We ran rev-vdW-DF2 on atomic H adsorbed on Al-terminated γ-TiAl(110) precovered with 8.8 C per nm² (slab cell with a surface area of 1.37 nm²) (remark: the surface itself rearranges; the layer rearranges into a lower form than its reference; the layer has a lower arrangement that the search missed; may include a further rebuilding of the surface; the layer is metastable) and found that its shortest bond from adsorbate H to surface Al is 1.71 Å and its shortest bond from adsorbate H to surface Ti is 1.95 Å. We ran rev-vdW-DF2 on Al-terminated Al3Ta(110) with 17.2 Al per nm² preadsorbed plus adsorbed atomic H (slab cell with a surface area of 1.4 nm²) and found that its shortest bond from adsorbate H to surface Al is 1.79 Å.